Calculated properties

Bi<sub>2</sub>Ca<sub>2</sub>Mg<sub>2</sub>O<sub>9</sub> (space group P-3c1) by DFT-PBEsol → volume 13.1 Å3/atom
GeIrTh (space group P6<sub>3</sub>/mmc) by DFT-r2SCAN → volume 21.3 Å3/atom
Cs6Ga4W3Mo3Te14 (space group Cm) by r2SCAN+rVV10 → volume 34.8 Å3/atom
Ge<sub>2</sub>Pt<sub>5</sub>Rh (space group I422) by DFT-r2SCAN → volume 15.0 Å3/atom
N<sub>4</sub>Pa<sub>3</sub>Te (space group R-3m) by DFT-r2SCAN → volume 17.4 Å3/atom
BaAg2O2 (space group I41/amd) by r2SCAN+rVV10 → volume 18.1 Å3/atom
Ga<sub>4</sub>N<sub>5</sub>Rh (space group P-4m2) by DFT-r2SCAN → volume 11.6 Å3/atom
HO<sub>2</sub>V (space group I4/m) by DFT-PBEsol → volume 9.8 Å3/atom
Cd<sub>3</sub>Cu<sub>8</sub>GaGdGe<sub>3</sub>Se<sub>12</sub>Te<sub>4</sub> (space group Pm) by DFT-r2SCAN → volume 24.4 Å3/atom
Zr3TlB5 (space group R-3m), no spin by DFT-r2SCAN → volume 12.6 Å3/atom
CaNi<sub>3</sub>O<sub>6</sub> (space group P6<sub>3</sub>/m) by r2SCAN+U+rVV10 → volume 11.6 Å3/atom
CaMo2O7 (space group P21) by DFT-HSE06 → volume 19.0 Å3/atom